Calculated properties

polar Pca2₁ phase of ZrO2 with 3.12 cat.% Ca and compensating vacancies on 1.56% of O sites, (001) film, +3% biaxial strain, Zr31CaO63 SQS cell, homogeneous polarization switching with polar and spacer layers interchanged
functional: DFT (LDA)
remark: not checked against measurements
energy of the reversed state relative to the start, with the dopants left in place: 10.1 meV per formula unit
spontaneous polarization (half the charge switched along c): 42.5 μC/cm²

polar orthorhombic (Pca21) ZrO2 with Sr on 3.12% of the cation sites and compensating vacancies on 1.56% of the O sites, (001) film at +3% biaxial strain, one quasi-random Zr31SrO63 cell, uniform polarization reversal through the tetragonal structure
functional: DFT (LDA)
remark: not checked against measurements; the tetragonal structure is no minimum here, so the path may pass by others
energy of the reversed state relative to the start, with the dopants left in place: 15.1 meV per formula unit
spontaneous polarization (half the charge switched along c): 41.4 μC/cm²

Ti-doped polar orthorhombic ZrO2 (Pca2₁) with Ti on 12.5% of cation sites, no applied stress, Zr28Ti4O64 quasirandom supercell (one configuration), homogeneous reversal via polar-spacer layer interchange
functional: DFT (PBEsol)
remark: not checked against measurements
energy of the reversed state relative to the start, with the dopants left in place: -0.4 meV per formula unit
spontaneous polarization (half the charge switched along c): 52.3 μC/cm²

polar Pca2₁ phase of HfO2 with 6.25 cat.% In and compensating vacancies on 1.56% of O sites, no applied stress, Hf30In2O63 quasirandom supercell (one configuration), homogeneous reversal via polar-spacer layer interchange
functional: DFT (r2SCAN)
remark: not checked against measurements
energy of the reversed state relative to the start, with the dopants left in place: 7.8 meV per formula unit
spontaneous polarization (half the charge switched along c): 48.5 μC/cm²

HfO2 (polar orthorhombic, Pca2_1) with Zr on 50% of cation sites, dopants filling adjacent cation planes in turn, the planes perpendicular to the orthorhombic c axis of the polar phase, zero stress, Hf16Zr16O64 supercell, homogeneous switching with the polar and spacer layers exchanging roles
functional: DFT (PBEsol)
remark: not checked against measurements
energy of the reversed state relative to the start, with the dopants left in place: 0.0 meV per formula unit
spontaneous polarization (half the charge switched along c): 54.4 μC/cm²

polar o-Hf0.5Zr0.5O2 co-doped with cation-site Gd (3.12%) and anion-site F (1.56%), no applied stress, Zr16Hf15GdO63F quasirandom supercell (one configuration), homogeneous reversal via polar-spacer layer interchange
functional: DFT (LDA)
remark: not checked against measurements
energy of the reversed state relative to the start, with the dopants left in place: 16.3 meV per formula unit
spontaneous polarization (half the charge switched along c): 55.0 μC/cm²

polar o-HfO2 co-doped with cation-site Ta (3.12%) and anion-site N (1.56%), no applied stress, Hf31TaO63N quasirandom supercell (one configuration), homogeneous reversal via polar-spacer layer interchange
functional: DFT (PBEsol)
remark: not checked against measurements
energy of the reversed state relative to the start, with the dopants left in place: 5.4 meV per formula unit
spontaneous polarization (half the charge switched along c): 54.9 μC/cm²

Ge-doped polar orthorhombic ZrO2 (Pca2₁) with Ge on 6.25% of cation sites, (001) film, +2% biaxial strain, Zr30Ge2O64 SQS cell, homogeneous polarization switching with polar and spacer layers interchanged
functional: r2SCAN+rVV10
remark: not checked against measurements
energy of the reversed state relative to the start, with the dopants left in place: 0.0 meV per formula unit
spontaneous polarization (half the charge switched along c): 34.4 μC/cm²